| crystal | system | method | remark | result |
|---|---|---|---|---|
| wurtzite CoO(0001) with 5.7 bridging OH per nm² (a model of cobalt's native oxide) | reaction Ru(tmm)(CO)3 → C7H5O3Ru* + H* (by C-H scission, and then H2O leaves to the gas; Ru(tmm)(CO)3 = tricarbonyl(trimethylenemethane)ruthenium) at a full inhibitor layer of butanethiol (bound by BuSH + OH* → C4H9S* + H2O; 5.7 per nm²), less one molecule per cell,, 1.40 nm² cell | optB88-vdW//r2SCAN+rVV10 | not checked against measurements; from a constrained structure, not a true saddle; the highest top is that of the by-product's leaving; the true top may be higher; this method nearly closes the oxide's gap | TS energy relative to separated reactants 2.69 eV; E_a from the adsorbed state 3.35 eV; energy of an earlier top, at which the bonds change (relative to the separated reactants) 1.93 eV |
| bare TiN(100) surface | reaction MoO2Cl2 → MoO2Cl* + Cl* at a full inhibitor layer of 1,2-ethanedithiol (bound by ethanedithiol → C2H5S2* + ½ H2; 3.4 per nm²), 1.78 nm² slab cell, gas phase at 10 Pa | transition-state theory on optB88-vdW//r2SCAN+rVV10 | not checked against measurements; from a constrained structure, not a true saddle; the inhibitors move aside, over an unknown barrier; the reference layer relaxed to a lower form; with estimated vibrations | base-10 logarithm of the unimolecular rate constant from the adsorbed state in s⁻¹ at 400 °C 6.1 |
| a-HfO₂ with an OH site density of 6.7 sites/nm² | reaction O-H* + Hf(NMe2)4 → O-Hf(NMe2)3* + HNMe2 (Hf(NMe2)4 = tetrakis(dimethylamido)hafnium) at a full inhibitor layer of isopropanol (bound by iPrOH + OH* → C3H7O* + H2O; 5.0 per nm²), less one molecule per cell,, 1.19 nm² slab cell, gas phase at 10 Pa | transition-state theory on r2SCAN+rVV10 | not checked against measurements; one patch of a glass that a learned potential made; with estimated vibrations | Arrhenius parameter E_a for the rate constant from the adsorbed state at 250 °C 2.40 eV; log10 of the first-order pre-exponential factor for reaction of the adsorbed species in s⁻¹ at 250 °C 9.9; base-10 logarithm of the unimolecular rate constant from the adsorbed state in s⁻¹ at 250 °C -13.2; log10 of the backward rate constant (s⁻¹) at 250 °C 9.6; log10 γ (γ = reaction probability per collision) at 250 °C -26.4 |
| clean Mo(110) surface | reaction Mo(CO)6 → Mo(CO)6* (between the inhibitors) at a full inhibitor layer of pyridine (bound by pyridine → C5H4N* + ½ H2; 4.6 per nm²), less one molecule per cell,, 1.54 nm² slab cell, gas phase at 10 Pa | transition-state theory on optB88-vdW//r2SCAN+rVV10 | not checked against measurements; from a constrained structure, not a true saddle; the top may be a constrained point on the way into the layer; with estimated vibrations | base-10 logarithm of the unimolecular rate constant from the adsorbed state in s⁻¹ at 250 °C 7.5 |